orthorhombic K₂Hg₃Ge₂Se₈ [Aea2], (210)-oriented surface
functional: r²SCAN+rVV10
specific surface energy: 0.37 J/m²

KGe2N3 [Cmc21], (110) surface
functional: r²SCAN
specific surface energy: 0.91 J/m²

monoclinic Sr₂Rh₂Si [C2/c], (100)-oriented surface
functional: r²SCAN
specific surface energy: 0.76 J/m²

monoclinic Zn₁₆GeSi₁₆Sb₃₁ [C2], (20-1)-oriented surface
functional: r²SCAN
specific surface energy: 0.72 J/m²

triclinic V₂Mo₁₃ [P-1], (100)-oriented surface
functional: r²SCAN
specific surface energy: 3.35 J/m²

hexagonal CaCuSb [P6₃/mmc], (11-24)-oriented surface
functional: r²SCAN
specific surface energy: 0.79 J/m²

triclinic YAu₃(NO₂)₄(NO₃)₁₆ [P-1], (110)-oriented surface
functional: r²SCAN+rVV10
specific surface energy: 0.24 J/m²

monoclinic C₆Te₂F₁₂ [P2₁/c], (11-2)-oriented surface
functional: r²SCAN+rVV10
specific surface energy: 0.13 J/m²

CsCl-type YCd, (100)-oriented surface
functional: r²SCAN
specific surface energy: 1.25 J/m²

K2NiF4-type Ca₂GeO₄, (110)-oriented surface
functional: r²SCAN+rVV10
specific surface energy: 1.29 J/m²

orthorhombic ScSeF [Cmcm], (150)-oriented surface
functional: r²SCAN
specific surface energy: 0.48 J/m²

orthorhombic CsDyCdSe₃ [Cmcm], (110)-oriented surface
functional: r²SCAN+rVV10
specific surface energy: 0.54 J/m²